Computed values

formula	space group	system	functional	remark	result
Ni4S	P-42_1c, no. 114	-	mBEEF	-	density of states within about 0.4 eV of the Fermi level 0.906 states/eV per atom
ordered ZnS0.75Te0.25	R3m, no. 160	P = 4 GPa	WC	-	volume 20.1 Å³/atom
dhcp aluminium	-	+0.75% isotropic strain within the (0001) plane	DFT-LDA	without LO-TO splitting	highest zone-center phonon 322 cm-1
BiRuBa2O6	Fm-3m, no. 225	-	MVS	not the ground state	hole mass (harmonic mean over directions) 0.216 m_e; largest spin moment on one atom 2.230 μB
Ga2Au2Sr	P4/nmm, no. 129	P = 4 GPa	r2SCAN+SOC	-	calculated band gap 0.00 eV
InMnVF6	P312	-1.2% uniaxial strain along [11-20]	HSE06 hybrid DFT	-	calculated band gap 3.09 eV
Cu3ScP2	P-3m1, no. 164	in the unit cell of YCu3P2	HSE06 hybrid DFT	-	elastic constant C33 97.49 GPa; elastic constant C44 28.53 GPa; Poisson's ratio (Hill average) 0.347; longitudinal speed of sound in a polycrystal 4.732 km/s; transverse speed of sound in a polycrystal 2.290 km/s; elastic Debye temperature 310.1 K
IrCeCa2	Cmcm, no. 63	-	HSE06 hybrid DFT	-	density of states within about 0.2 eV of the Fermi level 0.448 states/eV per atom; spin polarisation near the Fermi level 3.21 %; largest spin moment on one atom 0.973 μB